DFT results

According to DFT (r2SCAN), calcium gallium aluminum silicide (Ca₃GaAlSi₂) [Imm2] has an Al NQCC (absolute value) of 5.25 MHz and a maximum aluminum nuclear quadrupole resonance (NQR) frequency of 1.49 MHz.
At the DFT (r2SCAN) level, tantalum platinum germanide (TaPtGe) [Pnma] shows a Ge NQCC (absolute value) of 8.04 MHz and a maximum germanium nuclear quadrupole resonance (NQR) frequency of 1.34 MHz.
At the DFT (r2SCAN) level, Sr₂MgGa₃Sn₄ intermetallic [P4̄m2] shows a Mg NQCC (absolute value) of 1.87 MHz and a maximum magnesium nuclear quadrupole resonance (NQR) frequency of 0.560 MHz.
At the DFT (r2SCAN) level, La2Cu2O2TeSe [P4mm] shows an O NQCC (absolute value) of 0.299 MHz, a maximum oxygen nuclear quadrupole resonance (NQR) frequency of 0.082 MHz, a principal component of the electric field gradient at the tellurium site of 7.66 ×10²¹ V/m², a quadrupole asymmetry parameter for tellurium of 0.00, a principal component of the electric field gradient at the selenium site of -3.28 ×10²¹ V/m² and a quadrupole asymmetry parameter for selenium of 0.00.
According to DFT (r2SCAN), Y₂Fe₃Co intermetallic [R3̄m] has a Co NQCC (absolute value) of 35.0 MHz and a maximum cobalt nuclear quadrupole resonance (NQR) frequency of 7.49 MHz.
At the DFT (r2SCAN) level, barium palladium gallium antimonide (Ba₂Pd₆GaSb) [R3̄m] shows a Pd NQCC (absolute value) of 168 MHz, a maximum palladium nuclear quadrupole resonance (NQR) frequency of 46.2 MHz, a principal component of the electric field gradient at the gallium site of -16.1 ×10²¹ V/m², a quadrupole asymmetry parameter for gallium of 0.00, a Ga NQCC (absolute value) of 66.7 MHz and a maximum gallium nuclear quadrupole resonance (NQR) frequency of 33.4 MHz.
At the r²SCAN+rVV10 level, SbTeTh [P4/nmm] shows a Sb NQCC (absolute value) of 349 MHz, a maximum antimony nuclear quadrupole resonance (NQR) frequency of 105 MHz, a principal component of the electric field gradient at the tellurium site of -6.81 ×10²¹ V/m² and a quadrupole asymmetry parameter for tellurium of 0.00.
At the r²SCAN+U level, cesium vanadium oxide (Cs₂V₄O₉) [P4₂/m] shows a V NQCC (absolute value) of 9.10 MHz and a maximum vanadium nuclear quadrupole resonance (NQR) frequency of 1.95 MHz.
At the DFT (r2SCAN) level, hafnium niobium nitride (HfNbN₂) [Pbcm] shows a Nb NQCC (absolute value) of 9.21 MHz and a maximum niobium nuclear quadrupole resonance (NQR) frequency of 1.54 MHz.
According to r²SCAN+rVV10, BeCsSbTe₃ [P2₁/m] has a Be NQCC (absolute value) of 0.132 MHz, a maximum beryllium nuclear quadrupole resonance (NQR) frequency of 0.068 MHz, a principal component of the electric field gradient at the antimony site of 3.07 ×10²¹ V/m², a quadrupole asymmetry parameter for antimony of 0.91, a Sb NQCC (absolute value) of 40.3 MHz and a maximum antimony nuclear quadrupole resonance (NQR) frequency of 10.8 MHz.
At the r²SCAN+rVV10 level, BaCuAl intermetallic [P4/nmm] shows a Cu NQCC (absolute value) of 9.52 MHz, a maximum copper nuclear quadrupole resonance (NQR) frequency of 4.76 MHz, a principal component of the electric field gradient at the aluminum site of -0.69 ×10²¹ V/m², a quadrupole asymmetry parameter for aluminum of 0.00, an Al NQCC (absolute value) of 2.46 MHz and a maximum aluminum nuclear quadrupole resonance (NQR) frequency of 0.738 MHz.
At the DFT (r2SCAN) level, Ba2MgIr2Ga [Ibam] shows a Mg NQCC (absolute value) of 1.95 MHz, a maximum magnesium nuclear quadrupole resonance (NQR) frequency of 0.585 MHz, a principal component of the electric field gradient at the gallium site of -0.68 ×10²¹ V/m², a quadrupole asymmetry parameter for gallium of 0.91, a Ga NQCC (absolute value) of 2.81 MHz and a maximum gallium nuclear quadrupole resonance (NQR) frequency of 1.59 MHz.
According to DFT (r2SCAN), C₂O₆RbSc [C2/c] has a Sc NQCC (absolute value) of 8.87 MHz, a maximum scandium nuclear quadrupole resonance (NQR) frequency of 1.88 MHz, a principal component of the electric field gradient at the carbon site of 2.88 ×10²¹ V/m² and a quadrupole asymmetry parameter for carbon of 0.06.
According to DFT (r2SCAN), Mg2TiTa2N6 [C2/m] has a Ti NQCC (absolute value) of 36.7 MHz, a maximum titanium nuclear quadrupole resonance (NQR) frequency of 7.85 MHz, a principal component of the electric field gradient at the tantalum site of 9.74 ×10²¹ V/m², a quadrupole asymmetry parameter for tantalum of 0.07, a Ta NQCC (absolute value) of 747 MHz and a maximum tantalum nuclear quadrupole resonance (NQR) frequency of 160 MHz.
At the r²SCAN+rVV10 level, rubidium sodium magnesium bromide (Rb₂NaMgBr₅) [Cmc2₁] shows a Mg NQCC (absolute value) of 4.30 MHz and a maximum magnesium nuclear quadrupole resonance (NQR) frequency of 1.20 MHz.
At the r²SCAN+U level, Sr2MnSbO6 [I4/m] shows a Mn NQCC (absolute value) of 16.6 MHz, a maximum manganese nuclear quadrupole resonance (NQR) frequency of 4.97 MHz, a principal component of the electric field gradient at the antimony site of -10.1 ×10²¹ V/m², a quadrupole asymmetry parameter for antimony of 0.00, a Sb NQCC (absolute value) of 132 MHz and a maximum antimony nuclear quadrupole resonance (NQR) frequency of 39.7 MHz.